Computed values

| Crystal | Space group | System | Theory | Remark | Lowest optical phonon at the zone centre (negative if imaginary) [cm⁻¹] |
|---|---|---|---|---|---|
| monoclinic Hf2GeSi3 | C2 | - | PET-OMat-S (machine-learned potential) | - | 108.6 |
| rhombohedral AgAlSSe | R3m | biaxially strained by +1.5% in the (0001) plane | revPBE+D3(BJ) | - | 35.29 |
| cubic TiW | Pm-3m | under uniaxial strain of +2.4% in the [111] direction | EAM (force field) | - | 227.9 |
| monoclinic indium(II) selenide | C2/m | - | PET-MAD-S 1.6+D3(BJ) (machine-learned potential) | doubtful: it relaxed to a cell whose proportions differ from the given one's by over 8% | 57.83 |
| rhombohedral Na4TiSiF12 | R-3m | - | MACE-MPA-0 (machine-learned potential) | - | -126.7 |
| rhombohedral Sb2Se2Te | R-3m | - | PBE+D3(BJ) | - | 58.14 |
| hexagonal WMoS2Se2 | P-6m2 | - | rev-vdW-DF2 | - | 26.13 |
| tetragonal PbCaSn2O6 | P4/mmm | - | SevenNet-l3i5 (machine-learned potential) | - | -200.8 |
| trigonal TaCrCN | P3m1 | - | SevenNet-0 (machine-learned potential) | - | -64.00 |
| hexagonal ZnReN2 | P63/mmc | - | PET-MAD-S 1.6 (machine-learned potential) | doubtful: it relaxed to a cell whose proportions differ from the given one's by over 8% | 52.69 |
| AuCu3-type YSn3 | Pm-3m | under uniaxial strain of -1.2% in the [111] direction | PBEsol | - | 75.74 |
| trigonal SiGe | P3m1 | uniaxial strain ∥ [0001]: +1.5%, transverse dimensions constant | PET-OMat-S (machine-learned potential) | - | 47.41 |
| In2Al3P2As3 | R3m | - | MACE-MPA-0+D3(BJ) (machine-learned potential) | - | 40.30 |
| monoclinic FeCo2NiB2 | Cm | - | PET-OMat-S (machine-learned potential) | - | 126.5 |
| tetragonal Sn5S2Te3 | I4/mmm | - | PET-MAD-S 1.6 (machine-learned potential) | - | -120.3 |
| rhombohedral AgGaOS | R3m | - | MACE-MPA-0 (machine-learned potential) | - | -72.57 |